Compound; Symmetry; Method; ⟨q_Bader⟩(V) [e]; ⟨q_Bader⟩(Sn) [e]; ⟨q_Bader⟩(Bi) [e]
V12Sn3Bi; Pmmm; r²SCAN; 0.40; -1.19; -1.24